DFT results

Task: estimate the DFT-PBEsol result for Ag_6 supported on Si(100)(2×1)-H, two H per dimer (one on each dimer atom) (lowest total energy among the structures sampled, no cluster-surface reaction) (remark: the same calculation in r2SCAN+rVV10 missed its lab check; rests on an intact structure that is metastable against reacting with the surface; the flat form isn't level).
Answer: binding energy per atom against isolated adatoms (positive if bound) 0.50 eV, energy to detach one atom as an isolated adatom 0.40 eV, energy per atom relative to the bulk metal 1.08 eV, binding energy per atom against free atoms (positive if bound) 2.01 eV, energy to split into adsorbed clusters of 4 and 2 atoms 0.70 eV and energy to split into adsorbed clusters of 3 and 3 atoms 1.07 eV

Task: estimate the rev-vdW-DF2 result for a 5-atom Ni cluster on the bare m-HfO2(-111) surface (lowest total energy among the structures sampled, no cluster-surface reaction) (remark: the same calculation in r2SCAN+rVV10 missed its lab check; rests on an intact structure that is metastable against reacting with the surface).
Answer: binding energy per atom against isolated adatoms (positive if bound) 1.44 eV and energy to detach one atom as an isolated adatom 1.98 eV

Q: What does r²SCAN+rVV10 give for Fe_4 cluster on the clean Ti-terminated TiN(111) surface (lowest total energy among the structures sampled, no cluster-surface reaction) (remark: this method missed its lab check; the slab's magnetism may be an artefact; its magnetic state differs between methods)?
A: The binding energy per atom against isolated adatoms (positive if bound) is 0.34 eV, the energy per atom relative to the bulk metal is 0.60 eV, the binding energy per atom against free atoms (positive if bound) is 4.29 eV and the energy to split into adsorbed clusters of 2 and 2 atoms is 0.84 eV.

Task: estimate the DFT-PBEsol result for Au_2 supported on non-terminated Ge(100) with a p(2×2) buckled-dimer structure (lowest total energy among the structures sampled, no cluster-surface reaction) (remark: the same calculation in r2SCAN+rVV10 missed its lab check; may include a change of the surface itself).
Answer: binding energy per atom against isolated adatoms (positive if bound) 0.10 eV, energy to detach one atom as an isolated adatom 0.19 eV, energy per atom relative to the bulk metal 0.66 eV and binding energy per atom against free atoms (positive if bound) 3.07 eV

Task: estimate the rev-vdW-DF2 result for a 4-atom Pt cluster on graphene (lowest form found, unreacted with the surface) (remark: the same calculation in r2SCAN+rVV10 missed its lab check).
Answer: binding energy per atom against isolated adatoms (positive if bound) 1.44 eV, energy to detach one atom as an isolated adatom 1.96 eV, energy per atom relative to the bulk metal 2.60 eV and energy to split into adsorbed clusters of 2 and 2 atoms 3.12 eV

Q: What does r²SCAN+rVV10 give for a 6-atom Ni cluster on Co(0001) (lowest form found, unreacted with the surface) (remark: this method missed its lab check)?
A: The binding energy per atom against isolated adatoms (positive if bound) is 0.59 eV, the energy to detach one atom as an isolated adatom is 0.87 eV, the energy per atom relative to the bulk metal is 0.48 eV, the binding energy per atom against free atoms (positive if bound) is 4.37 eV, the energy to split into adsorbed clusters of 4 and 2 atoms is 1.35 eV and the energy to split into adsorbed clusters of 3 and 3 atoms is 1.03 eV.

Q: What does RPBE give for adsorbed Al cluster of size n = 2 on W(110) (lowest total energy among the structures sampled, no cluster-surface reaction) (remark: the same calculation in r2SCAN+rVV10 missed its lab check)?
A: The binding energy per atom against isolated adatoms (positive if bound) is 0.17 eV, the energy to detach one atom as an isolated adatom is 0.34 eV, the energy per atom relative to the bulk metal is -0.58 eV and the binding energy per atom against free atoms (positive if bound) is 3.74 eV.

Task: estimate the RPBE result for adsorbed Co cluster of size n = 4 on Rh(111) (lowest total energy among the structures sampled, no cluster-surface reaction) (remark: the same calculation in r2SCAN+rVV10 missed its lab check).
Answer: binding energy per atom against isolated adatoms (positive if bound) 0.44 eV, energy to detach one atom as an isolated adatom 0.52 eV, energy per atom relative to the bulk metal 0.72 eV, binding energy per atom against free atoms (positive if bound) 3.63 eV and energy to split into adsorbed clusters of 2 and 2 atoms 1.06 eV

Q: What does r²SCAN+rVV10 give for a supported Ru cluster (3 atoms) on clean TiO2(110) in the rutile structure (lowest total energy among the structures sampled, no cluster-surface reaction) (remark: this method missed its lab check; depends on the slab's thickness)?
A: The binding energy per atom against isolated adatoms (positive if bound) is 1.34 eV, the energy to detach one atom as an isolated adatom is 1.91 eV, the energy per atom relative to the bulk metal is 2.83 eV and the binding energy per atom against free atoms (positive if bound) is 3.84 eV.

Task: estimate the RPBE result for Co_5 cluster on the clean ZrN(100) surface (lowest total energy among the structures sampled, no cluster-surface reaction) (remark: the same calculation in r2SCAN+rVV10 missed its lab check).
Answer: binding energy per atom against isolated adatoms (positive if bound) 0.83 eV, energy to detach one atom as an isolated adatom 1.48 eV, energy per atom relative to the bulk metal 1.05 eV, binding energy per atom against free atoms (positive if bound) 3.30 eV and energy to split into adsorbed clusters of 3 and 2 atoms 1.93 eV

Q: What does DFT-PBEsol give for an adsorbed titanium cluster of 3 atoms on the clean Ta-terminated θ-TaN(0001) surface (lowest total energy among the structures sampled, no cluster-surface reaction) (remark: the same calculation in r2SCAN+rVV10 missed its lab check)?
A: The binding energy per atom against isolated adatoms (positive if bound) is 0.22 eV, the energy to detach one atom as an isolated adatom is 0.49 eV, the energy per atom relative to the bulk metal is -0.07 eV and the binding energy per atom against free atoms (positive if bound) is 5.89 eV.

Task: estimate the r²SCAN+rVV10 result for a 3-atom Pt cluster on bare β-Si3N4(0001) (lowest form found, unreacted with the surface) (remark: this method missed its lab check; a much lower form may have been missed; the surface is metastable, as it has a lower form).
Answer: binding energy per atom against isolated adatoms (positive if bound) 0.29 eV, energy to detach one atom as an isolated adatom 0.41 eV, energy per atom relative to the bulk metal 0.23 eV and binding energy per atom against free atoms (positive if bound) 5.88 eV

Task: estimate the r²SCAN+rVV10 result for the Cu_3 cluster on α-Al2O3(0001) hydroxylated with 15.3 bridging OH per nm² (lowest total energy among the structures sampled, no cluster-surface reaction) (remark: this method missed its lab check).
Answer: binding energy per atom against isolated adatoms (positive if bound) 0.90 eV, energy per atom relative to the bulk metal 2.13 eV and binding energy per atom against free atoms (positive if bound) 2.00 eV

Task: estimate the r²SCAN+rVV10 result for W_2/SiO2(101) (α-cristobalite, 4.9 Si-CH3 nm⁻²) (lowest total energy among the structures sampled, no cluster-surface reaction) (remark: this method missed its lab check; rests on an intact structure that is metastable against reacting with the surface).
Answer: binding energy per atom against isolated adatoms (positive if bound) 1.91 eV and energy to detach one atom as an isolated adatom 3.83 eV

Task: estimate the HSE06+D3(BJ)//r²SCAN+rVV10 result for Ag_2/1T-HfS2 (monolayer) (lowest total energy among the structures sampled, no cluster-surface reaction) (remark: the same calculation in r2SCAN+rVV10 missed its lab check; the program warned about an electronic state).
Answer: binding energy per atom against isolated adatoms (positive if bound) -0.02 eV, energy to detach one atom as an isolated adatom -0.05 eV and binding energy per atom against free atoms (positive if bound) 1.36 eV

Q: What does r²SCAN+rVV10 give for a 5-atom antimony cluster on the bare (001) face of β-Mo2N (lowest total energy among the structures sampled, no cluster-surface reaction) (remark: this method missed its lab check; a much lower form may have been missed; the slab's magnetism may be an artefact; a cluster fell apart in this method)?
A: The binding energy per atom against isolated adatoms (positive if bound) is -0.80 eV, the binding energy per atom against free atoms (positive if bound) is 3.92 eV and the energy to split into adsorbed clusters of 3 and 2 atoms is -0.27 eV.

Task: estimate the r²SCAN+rVV10 result for adsorbed Sb cluster of size n = 3 on Cu(111) (lowest total energy among the structures sampled, no cluster-surface reaction) (remark: this method missed its lab check).
Answer: binding energy per atom against isolated adatoms (positive if bound) 0.25 eV, energy to detach one atom as an isolated adatom 0.45 eV and binding energy per atom against free atoms (positive if bound) 3.55 eV

Q: What does RPBE give for adsorbed Nb cluster of size n = 2 on Ru(0001) (lowest total energy among the structures sampled, no cluster-surface reaction) (remark: the same calculation in r2SCAN+rVV10 missed its lab check)?
A: The binding energy per atom against isolated adatoms (positive if bound) is -0.08 eV, the energy to detach one atom as an isolated adatom is -0.15 eV, the energy per atom relative to the bulk metal is 0.07 eV and the binding energy per atom against free atoms (positive if bound) is 6.31 eV.

Q: What does DFT-PBEsol give for adsorbed Pt cluster of size n = 2 on Ag(111) (lowest total energy among the structures sampled, no cluster-surface reaction) (remark: the same calculation in r2SCAN+rVV10 missed its lab check)?
A: The binding energy per atom against isolated adatoms (positive if bound) is 0.36 eV, the energy to detach one atom as an isolated adatom is 0.72 eV and the energy per atom relative to the bulk metal is 1.81 eV.

Task: estimate the HSE06+D3(BJ)//r²SCAN+rVV10 result for Al_4/4H-SiC(0001) with each topmost Si atom capped by one H (lowest total energy among the structures sampled, no cluster-surface reaction) (remark: the same calculation in r2SCAN+rVV10 missed its lab check; a larger cell may hold a lower, longer shape; the program warned about an electronic state).
Answer: binding energy per atom against isolated adatoms (positive if bound) 1.30 eV, binding energy per atom against free atoms (positive if bound) 1.85 eV and energy to split into adsorbed clusters of 2 and 2 atoms 2.39 eV

Task: estimate the rev-vdW-DF2 result for W2 cluster on freestanding monolayer MoS2 with one in 16 top S atoms missing (lowest total energy among the structures sampled, no cluster-surface reaction) (remark: the same calculation in r2SCAN+rVV10 missed its lab check; each separated part has a vacancy of its own; rests on an intact structure that is metastable against reacting with the surface; the flat form isn't level).
Answer: binding energy per atom against isolated adatoms (positive if bound) 0.32 eV and energy to detach one atom as an isolated adatom 0.64 eV

Q: What does DFT-PBEsol give for Ir_6 cluster on monolayer MoSe2 (lowest total energy among the structures sampled, no cluster-surface reaction) (remark: the same calculation in r2SCAN+rVV10 missed its lab check; rests on an intact structure that is metastable against reacting with the surface)?
A: The binding energy per atom against isolated adatoms (positive if bound) is 1.71 eV, the energy to detach one atom as an isolated adatom is 2.53 eV and the energy to split into adsorbed clusters of 4 and 2 atoms is 4.20 eV.

Q: What does RPBE give for Mo_2 cluster on the clean NiAl(110) surface (lowest total energy among the structures sampled, no cluster-surface reaction) (remark: the same calculation in r2SCAN+rVV10 missed its lab check)?
A: The binding energy per atom against isolated adatoms (positive if bound) is 1.18 eV, the energy to detach one atom as an isolated adatom is 2.37 eV, the energy per atom relative to the bulk metal is 2.07 eV and the binding energy per atom against free atoms (positive if bound) is 3.59 eV.

Task: estimate the RPBE result for a 4-atom Ru cluster on bare RuAl(110) (lowest form found, unreacted with the surface) (remark: the same calculation in r2SCAN+rVV10 missed its lab check).
Answer: binding energy per atom against isolated adatoms (positive if bound) 0.47 eV, energy to detach one atom as an isolated adatom 1.03 eV, energy per atom relative to the bulk metal 0.95 eV, binding energy per atom against free atoms (positive if bound) 5.02 eV and energy to split into adsorbed clusters of 2 and 2 atoms 0.99 eV